We ran r²SCAN+rVV10 on Ni2SbSe3 in No. 166 and found that its DOS at the Fermi level (SOC included) is 0.45 per eV per atom.
When Hf3RuPd2 in No. 123 is calculated with r2SCAN, the DOS at the Fermi level (SOC included) is 0.54 per eV per atom.
When La2Pd9Sb3 in Cmcm is calculated with r2SCAN, the DOS at the Fermi level (SOC included) is 0.45 per eV per atom.
We ran r2SCAN on Ni2PdPtGe2 in P4mm and found that its DOS at the Fermi level (SOC included) is 0.18 per eV per atom.